Simulation summary

crystal	symmetry	case	method	result
rhombohedral W-Cr compound WCr₇	R3̄m	-	GGA-PBEsol	density of states within about 0.4 eV of the Fermi energy 0.806 states/eV per atom
tetragonal V-Fe-Al compound VFe₄Al₃	P4/mmm	In on the Al site (site 2 of 2), 1 in 12	GGA-PBEsol	density of states within about 0.4 eV of the Fermi energy 0.825 states/eV per atom; maximum atom-resolved spin moment 0.868 μB